Computed values

- Ba₂Se₃ [Cmc2₁, #36], neutral vacancy on the barium sublattice, 30-atom host supercell: HSE06 average outward relaxation of the first-neighbor shell around the defect 0.181 angstrom, max. displacement of host atoms 0.953 angstrom
- Pd₃AuTe₈ [C2/m, #12], neutral vacancy on the palladium sublattice (site 2 of 2), 36-atom host supercell: r2SCAN average outward relaxation of the first-neighbor shell around the defect 0.226 angstrom, max. displacement of host atoms 0.328 angstrom
- Pb4S3Se [Fmm2], neutral S-on-Pb antisite (next to 5 S and 1 Se), 32-atom cell: r2SCAN average outward relaxation of the first-neighbor shell around the defect 0.088 angstrom, max. displacement of host atoms 0.295 angstrom
- Ba₂ZnWO₆ [Fm3̄m, #225], neutral vacancy on the oxygen sublattice, 30-atom host supercell: r2SCAN average outward relaxation of the first-neighbor shell around the defect -0.306 angstrom, max. displacement of host atoms 0.654 angstrom
- Y5Zn2Bi [I4/mcm], neutral Zn-on-Y antisite (14-fold site), 32-atom cell: r2SCAN average outward relaxation of the first-neighbor shell around the defect -0.042 angstrom, max. displacement of host atoms 0.124 angstrom
- Y₂AgCu₄Ga₃ [P4̄m2, #115], neutral vacancy on the gallium sublattice (5-fold site), 30-atom host supercell: r2SCAN average outward relaxation of the first-neighbor shell around the defect -0.560 angstrom, max. displacement of host atoms 1.770 angstrom
- ordered Ge₀.₆Si₀.₄ [C2/c, #15], neutral germanium-on-silicon antisite defect (next to 4 Ge), 50-atom host supercell: r2SCAN average outward relaxation of the first-neighbor shell around the defect 0.040 angstrom, max. displacement of host atoms 0.040 angstrom
- LaAgCdP₂ [P3m1, #156], neutral vacancy on the cadmium sublattice, 45-atom host supercell: r2SCAN average outward relaxation of the first-neighbor shell around the defect 0.023 angstrom, max. displacement of host atoms 0.119 angstrom
- Ta₂PdAl₃ [P6₃/mmc, #194], neutral palladium-on-aluminum antisite defect, 36-atom host supercell: r2SCAN average outward relaxation of the first-neighbor shell around the defect 0.005 angstrom, max. displacement of host atoms 0.085 angstrom
- MgCd₇Se₃Te₅ [Cm, #8], neutral vacancy on the selenium sublattice (site 1 of 2), 32-atom host supercell: r2SCAN average outward relaxation of the first-neighbor shell around the defect -0.068 angstrom, max. displacement of host atoms 1.355 angstrom
- Sc₄RuInGa₂ [R3̄m, #166], neutral vacancy on the ruthenium sublattice, 32-atom host supercell: r2SCAN average outward relaxation of the first-neighbor shell around the defect -0.007 angstrom, max. displacement of host atoms 0.036 angstrom
- Mg₅Rh₄Ga₂ [P1̄, #2], neutral vacancy on the gallium sublattice, 33-atom host supercell: r2SCAN average outward relaxation of the first-neighbor shell around the defect -0.053 angstrom, max. displacement of host atoms 0.396 angstrom
- ZrNbO4 [C2/m], neutral Zr-on-Nb antisite, 36-atom cell: r2SCAN average outward relaxation of the first-neighbor shell around the defect 0.022 angstrom, max. displacement of host atoms 0.233 angstrom
- Ba2TiRuO6 [I4/mmm], neutral Ti-on-Ba antisite, 30-atom cell: r2SCAN average outward relaxation of the first-neighbor shell around the defect -0.068 angstrom, max. displacement of host atoms 0.694 angstrom
- Ca3CoIn3Sn2 [P-62m], neutral Sn-on-Ca antisite, 27-atom cell: r2SCAN average outward relaxation of the first-neighbor shell around the defect -0.085 angstrom, max. displacement of host atoms 0.459 angstrom
- HfTa₂Nb₂C₅ [C2/m, #12], neutral hafnium-on-tantalum antisite defect, 30-atom host supercell: r2SCAN average outward relaxation of the first-neighbor shell around the defect 0.033 angstrom, max. displacement of host atoms 0.036 angstrom
- TiMoSeTe₃ [P3m1, #156], neutral vacancy on the tellurium sublattice (site 2 of 6), 36-atom host supercell: r2SCAN+rVV10 (remark: doubtful: the cell, or its vacuum, may be too small for this result) average outward relaxation of the first-neighbor shell around the defect 0.794 angstrom, max. displacement of host atoms 1.884 angstrom
- Li₄CdP₂ [R3̄m, #166], neutral vacancy on the lithium sublattice (6-fold site), 28-atom host supercell: PBEsol average outward relaxation of the first-neighbor shell around the defect -0.079 angstrom, max. displacement of host atoms 0.250 angstrom
- Hf2NbAl [P4/mmm], neutral Nb-on-Al antisite, 32-atom cell: r2SCAN average outward relaxation of the first-neighbor shell around the defect 0.031 angstrom, max. displacement of host atoms 0.048 angstrom
- Sr₂ZnGa₄Ge₃ [P4̄m2, #115], neutral germanium-on-gallium antisite defect (site 1 of 3), 40-atom host supercell: r2SCAN average outward relaxation of the first-neighbor shell around the defect 0.030 angstrom, max. displacement of host atoms 0.049 angstrom
- ScTiIr [P31m, #157], neutral vacancy on the iridium sublattice (9-fold site), 27-atom host supercell: r2SCAN average outward relaxation of the first-neighbor shell around the defect 0.038 angstrom, max. displacement of host atoms 0.154 angstrom
- ZrPd₂Si₂ [I4/mmm, #139], neutral vacancy on the silicon sublattice, 25-atom host supercell: r2SCAN average outward relaxation of the first-neighbor shell around the defect -0.132 angstrom, max. displacement of host atoms 0.328 angstrom
- Ti₂TaSn [P4₂/mmc, #131], neutral tantalum-on-tin antisite defect, 32-atom host supercell: r2SCAN average outward relaxation of the first-neighbor shell around the defect -0.073 angstrom, max. displacement of host atoms 0.093 angstrom
- ordered HgS₀.₁₂₅Te₀.₈₇₅ [Fmm2, #42], neutral vacancy on the mercury sublattice (site 1 of 4), 32-atom host supercell: r2SCAN average outward relaxation of the first-neighbor shell around the defect -0.211 angstrom, max. displacement of host atoms 0.402 angstrom
- LaCu₂GaSn [P4/nmm, #129], neutral copper-on-lanthanum antisite defect, 30-atom host supercell: r2SCAN average outward relaxation of the first-neighbor shell around the defect -0.006 angstrom, max. displacement of host atoms 0.362 angstrom
- NaAg₂PS₄ [I4̄2m, #121], neutral silver-on-sodium antisite defect, 32-atom host supercell: r2SCAN average outward relaxation of the first-neighbor shell around the defect -0.078 angstrom, max. displacement of host atoms 0.102 angstrom
- V₂FeIr₉ [P4/mmm, #123], neutral vacancy on the iridium sublattice (site 1 of 4), 48-atom host supercell: PBEsol (remark: not the ground state) average outward relaxation of the first-neighbor shell around the defect -0.024 angstrom, max. displacement of host atoms 0.035 angstrom
- Mg₂GaAl₃O₈ [R3m, #160], neutral aluminum-on-magnesium antisite defect (6-fold site), 56-atom host supercell: r2SCAN average outward relaxation of the first-neighbor shell around the defect -0.116 angstrom, max. displacement of host atoms 0.127 angstrom
- Pt6AuIn [P4/mmm], neutral Pt-on-In antisite, 32-atom cell: r2SCAN average outward relaxation of the first-neighbor shell around the defect -0.018 angstrom, max. displacement of host atoms 0.021 angstrom
- Sc₃Pt₇Si₄ [P1̄, #2], neutral silicon-on-platinum antisite defect (next to 4 Si), 28-atom host supercell: r2SCAN average outward relaxation of the first-neighbor shell around the defect 0.073 angstrom, max. displacement of host atoms 0.300 angstrom
- InGaSe₃ [Cc, #9], neutral gallium-on-indium antisite defect, 30-atom host supercell: HSE06 average outward relaxation of the first-neighbor shell around the defect -0.162 angstrom, max. displacement of host atoms 0.176 angstrom
- Ti4InSnC2 [P-6m2], neutral Ti vacancy (site 1 of 2), 32-atom cell: r2SCAN average outward relaxation of the first-neighbor shell around the defect 0.097 angstrom, max. displacement of host atoms 0.097 angstrom